Calculated properties

formula & space group & case & method & remark & electron affinity χ [eV] & observed \\
\hline
FrLi2As & - & film, in (010) orientation,, thickness ≈ 14 Å, indices referred to the ordered cell, Na substituted for the outermost Li & PBEsol & - & 1.8 & - \\
silver chloride & R3m & (11-20)-oriented surface, film thickness 6.3 Å & WC & - & 4.4 & AgCl (Fm-3m): electron affinity = 3 eV \\
LiCl2 & P-1 & (100)-oriented surface, film thickness 7.0 Å & SG4 & - & 4.2 & - \\
vacancy-ordered double perovskite cesium tellurium bromide & Fm-3m & (111)-oriented surface, film thickness 18.8 Å & r2SCAN & - & 3.8 & - \\
SnZnSeTe & P6_3mc & 2D form, 2 monolayers & LDA & doubtful & 5.5 & - \\
Hf3Ti2S4Se6 & - & sheet & LDA & - & 5.6 & - \\
Mg4CdTe5 & R3m & (11-20)-oriented surface, film thickness 4.6 Å & HLE16 & - & 3.6 & - \\
Hf3Zr2Se10 & C2/m & 2D form, 1-layer-thick film & rVV10 & - & 5.2 & - \\
InCu3O2 & Cmce & (110) surface, 4.6 Å film & PBEsol & - & 3.6 & - \\
ZnInPS & R3m & (11-20)-oriented surface, film thickness 4.0 Å & LDA & - & 3.7 & - \\
Ge3Si & I-42d & (110)-oriented surface, film thickness: 15.9 Å, termination: H & HSE06 & - & 3.2 & - \\
SrTe2 & I4/mcm & (100)-oriented surface, film thickness 3.5 Å & N12-SX & - & 3.2 & - \\